Crystal  Symmetry  System  Method  Remark  Calculated band gap [eV]  measured
Mg2AuGaSe4  I-42m  pressure: 4 GPa  MS1  -  1.40  -
TiReSn2S8  C2/m  lattice parameters set to ZrReSn2S8 values  HSE06  -  0.00  -
Ba3B2Hf3O12  P-62m  -  DSH  -  6.74  -
LuClI2  P2_1/m  -  DD-RSH-CAM+SOC  -  4.11  -
AgCu2PSe4  I-42m  -  WC  doubtful: the gap is so narrow that the bands may be crossed or inverted  0.10  -
ScSbO4  P2_1/c  -  HSE06  -  4.02  -
MgHfSiO5  Cc  -  B3LYP  -  6.55  -
SrCaAuAg  Amm2  -  HSE12  -  0.00  -
MgPb2SnS4  C2/m  lattice parameters set to MgPb2SnSe4 values  HISS+SOC  -  1.14  -
Ag3ZnAl6  P-3m1  -  HSE06  -  0.00  -
Ca3PBrI2  Pm  lattice parameters set to Cd3PBrI2 values  PBEsol+D3(BJ)  -  1.98  -
Mg2CdHgSe4  I-42m  -  HSE06  -  1.94  -
BaPbF6  R-3m  -  HSE06  -  5.31  -
Na3SbTe3  R3m  -  evGW0@PBEsol  -  1.37  -
Hf2V2CN3  P4/mmm  -  PBEsol  -  0.00  -
Y2In2GaN5  R-3m  -2.25% biaxial strain in the (10-10) plane, other dimensions held  r2SCANh  -  2.71  -
NbW5Ta2  I4/mmm  -  PBEsol  -  0.00  -
ZrNiP  P-6m2  -  r2SCAN  -  0.00  -
Ta4CN  C2/m  -  revTPSS  -  0.00  -
K6Cu2IBr3  C2  -  HSE06  -  2.60  -
Ag2ScF5  Immm  lattice parameters set to Ag2AlF5 values  HSE06  -  3.28  -
PdSb2  Pnnm  +1.2% uniaxial strain along [010]  r2SCAN  -  0.00  unstrained PdSb2 (Pa-3): band gap = 0 eV (a metal, no gap)
Ba2MgInZn2Ga4  C222  -  r2SCAN+rVV10+SOC  -  0.00  -
AgTlSe  Pnma  (010) plane strained biaxially by -0.8%  HSE06  -  1.12  -